{"compound": "InGaZnO4 with an amorphous structure", "system": "Ga atom (neighbours O at 1.89, 1.91, 1.96, 1.98 and 2.13 Å; nearest metal Ga at 3.14 Å), no defects, quench #5", "method": "HSE06 ΔSCF on r2SCAN geometries", "remark": "not checked against measurements; a learned potential made the glass", "core-level Ga 2p binding-energy shift (relative to its element's mean in the defect-free film) [eV]": 0.40}